Simulation summary

r²SCAN run on Ba-Pt-Cu compound BaPt3Cu2 in P6/mmm, (21-30) face finished: work function φ = 3.55 eV
r²SCAN+rVV10 run on Zr6CuO in P-1, (010) surface finished: work function φ = 3.44 eV
r²SCAN+rVV10 run on KAg2Te2 (potassium silver telluride) in I4/mmm, (001) face finished: work function φ = 2.73 eV
r²SCAN run on Y3TlN in Pm-3m, (210) surface finished: work function φ = 3.28 eV
r²SCAN+rVV10 run on (10-13)-oriented SnSiTe3 surface in P-31m finished: work function φ = 5.04 eV
r²SCAN+rVV10 run on (101)-oriented AgGe2Te3 surface in Immm finished: work function φ = 4.85 eV
r²SCAN run on Sc-Ni-Al compound Sc2NiAl8 in P4/mmm, (112) face, treated as non-magnetic finished: work function φ = 4.31 eV
r²SCAN run on Gd-Ni compound Gd2Ni7 in R-3m, (0001) face finished: work function φ = 3.03 eV
r²SCAN+rVV10 run on Y5CuPb3 in P63/mcm, (11-22) surface finished: work function φ = 3.58 eV
r²SCAN run on Ta-Nb-Ru compound Ta4Nb4Ru in I4/mmm, (332) face finished: work function φ = 3.83 eV
GGA-PBEsol run on Ti5N2 (titanium nitride) in C2/c, (112) face finished: work function φ = 4.07 eV
GGA-PBEsol run on Hf4BN2 in Cmcm, (001) surface finished: work function φ = 3.70 eV
r²SCAN run on Sr-Ni-Al compound SrNi2Al9 in P6/mmm, (10-10) face, treated as non-magnetic finished: work function φ = 3.56 eV
r²SCAN run on (112)-oriented ThRu2SiC surface in Cmcm finished: work function φ = 3.85 eV
r²SCAN run on (10-17)-oriented InGeTe2 surface in R-3m finished: work function φ = 4.44 eV
r²SCAN run on Cu-Zn-In compound Cu15Zn4In in P4/mmm, (113) face finished: work function φ = 4.55 eV